[one-shot HSE06 on r2SCAN+rVV10 orbitals and geometries] t-HfO2 (112) slab in vacuum (P42/nmc, 8 cation layers), orientation referred to a 3.6 Å × 3.6 Å × 5.2 Å cell, in-plane strain ε_xx = ε_yy = +3%, uncovered faces (remark: not checked against measurements; the film left that phase as it relaxed, and what it became depends on the search): surface excess energy per unit area, averaged over both sides and referenced to the equally strained crystal = 1.054 J/m2, formation energy from unstrained monoclinic (P21/c) bulk = 513.2 meV per cation